1. oxygen vacancy near the a-HfO2/a-SiO2 interface (model 2), 1.0 Å into the amorphous HfO2 from interface 1, total charge 0, reaction: the O vacancy + H2 → 2 H on its cations: RPBE (remark: one path at one site in one model; the H2 is bound to the site; the start is hardly a minimum; not checked against measurements) energy of the initial state relative to the neutral site alone and H2 in the gas 0.93 eV